compound, system, functional, remark, energy required for desorption of the etch product [eV]
α-Al2O3(0001) slab with a fluorinated surface holding 15.3 F per nm², "reaction Al(OiPr)* + 2 F* → Al vacancy + AlF2(OiPr)(g) at a top Al atom (originally bonded to 3 O and 3 F), 1.37 nm² cell", r2SCAN+rVV10, not checked against measurements, 5.06
Cl-terminated (-111) surface of monoclinic HfO2 with 9.2 Cl atoms per nm², "reaction HfI2* + 2 Cl* → Hf vacancy + HfCl2I2(g) at a top Hf atom (originally bonded to 4 O and 3 Cl), 1.31 nm² cell", r2SCAN+rVV10, not checked against measurements; includes the strain of a crowded layer; may include a rearrangement of the surface, 1.48
defective α-AlF3(01-12) surface with one AlF3 added as an ad-unit, "reaction Al(py)2* + 3 F* → AlF3(py)2(g) (py = pyridine) at the added Al atom (originally bonded to 5 F), 1.92 nm² cell", HSE06-D3(BJ)//r2SCAN+rVV10, not checked against measurements; a state may be metastable; crowded by its periodic images, 3.52
(10-14) NiCl2, "reaction Ni(CO)* + 2 Cl* → Ni vacancy + NiCl2(CO)(g) at a top Ni atom (originally bonded to 5 Cl), 1.44 nm² cell", HSE06-D3(BJ)//r2SCAN+rVV10, not checked against measurements; another spin state is close in energy, 3.26
β-ZrF4(-111), "reaction Zr(acac)3* + F* → Zr vacancy + ZrF(acac)3(g) at a top Zr atom (originally bonded to 6 F), 1.80 nm² cell", ωB97M-V//r2SCAN+rVV10, not checked against measurements, 2.91
β-ZrF4(100) with one added ZrF4 unit, "reaction ZrCl4* → ZrCl4(g) at the added Zr atom (originally bonded to 6 F), 1.54 nm² cell", r2SCAN+rVV10, not checked against measurements; a state may be metastable, 1.45